orthorhombic HgBrCl (Cmc2_1, orthorhombic) | r2SCAN+rVV10 | ΔH_f: -0.69 eV per atom
monoclinic Cu2TlBr3 (Cc, monoclinic) | r2SCAN+rVV10 | theoretical VBM–CBM gap: 1.79 eV
NiMn3S4 (Fmm2) | r2SCAN+rVV10 | conduction band edge spin splitting: 0.76 eV
RaBaF4 (R-3m) | vdW-DF3-opt2 | theoretical VBM–CBM gap: 6.02 eV
wurtzite mercury telluride | r2SCAN+rVV10 | magnetic moment per atom: 0.00 Bohr magnetons per atom
KMg4AsP2 (R-3m) | r2SCAN+rVV10 | magnetic moment per atom: 0.00 Bohr magnetons per atom
tetragonal SnMgBaS4 (I-4, tetragonal) | PBE | ΔH_f: -1.21 eV per atom
rhombohedral Cs3PS3 (R3m, rhombohedral) | r2SCAN+rVV10 | shear modulus: 10 GPa | modulus of elasticity: 26 GPa
OsIrB (P213) | PBE | average volume per atom: 12.2 Å³/atom
monoclinic KCuHgC3N3 (C2/m, monoclinic) | r2SCAN+rVV10 | magnetic moment per atom: 0.00 Bohr magnetons per atom
cubic BiAuCa2 (Fm-3m, cubic) | r2SCAN | magnetic moment per atom: 0.00 Bohr magnetons per atom
orthorhombic BeMgF4 (Cmcm, orthorhombic) | r2SCAN0 | magnetic moment per atom: 0.00 Bohr magnetons per atom
orthorhombic NiBaF5 (Immm, orthorhombic) | r2SCAN+U | theoretical VBM–CBM gap: 2.33 eV
tetragonal SnMn2Li3As (P4mm, tetragonal) | HSE06 | magnetic moment per atom: 0.00 Bohr magnetons per atom
tetragonal AlNaSi2O6 (P-4, tetragonal) | r2SCAN | ΔH_f: -2.94 eV per atom; vs measured: AlNaSi2O6 (jadeite, C2/c): formation enthalpy -3029.9 kJ/mol (298 K, calorimetry)
monoclinic AlCs3S3 (C2/m, monoclinic) | r2SCAN | magnetic moment per atom: 0.00 Bohr magnetons per atom